| Crystal | Symmetry | Case | Method | Remark | Result |
|---|---|---|---|---|---|
| SnKRbCl₆ | I-4, no. 82 | - | RS-DDH+SOC | - | calculated bandgap 5.57 eV |
| RuLaSrBaO₆ | F-43m, no. 216 | - | OFR2 | not the ground state | V/N 15.3 Å³/atom |
| Al₈Ga₂P₄Sb₅As | C2, no. 5 | -1% equibiaxial strain in (001) | GGA-PBEsol | - | electron band mass 0.19 mₑ |
| NaKRbSb | P-3m1, no. 164 | - | GGA-PBEsol | - | C13 6.73 GPa; C33 23.99 GPa; C44 7.86 GPa; Hill-averaged Poisson ratio 0.233; longitudinal sound velocity vl (polycrystalline) 3.026 km s⁻¹; vt (polycrystal) 1.785 km s⁻¹ |
| CaRb₂Se₂O₈ | R-3m, no. 166 | cell parameters taken from Rb₂PbSe₂O₈ | r²SCAN | - | bulk modulus K 34 GPa |
| TiNi2Si3 | R3m | on the lattice of VNi2Si3 | r²SCAN | - | ⟨dNN⟩ 2.316 Å; Ti-site bond length averaged over the 10 nearest neighbours 2.581 Å |
| RuCo2Ni | Cm | at 8 GPa | GGA-PBEsol | - | N(E) within ~0.2 eV of EF 1.457 states/eV per atom; mean Fermi velocity ⟨vF⟩ 2.436 10⁵ m/s; spin polarisation in the vicinity of the Fermi level -7.10 %; highest spin magnetic moment among all atomic sites 1.103 μB |
| Ni₃PdRu₂GeSi₂ | Ama2, no. 40 | P = 6 GPa | r²SCAN | - | d_max from Pd to its first coordination shell 3.072 Å; change in cell volume -2.454 % |